DFT results

C6H11Cl3O2 (P2_1/c, #14) by HSE06+D3 -> calculated band gap 7.24 eV
Mn3As (Pm-3n, #223) by PBEsol+DMFT -> calculated band gap 0.00 eV
FeNi2Co2Pt4 (Cm, #8) by r2SCAN meta-GGA -> volume 13.2 Å^3/atom
Ga5P2As3 (I-4m2) by DFT (PBEsol) -> harmonic mean of the directional hole effective masses 0.139 m_0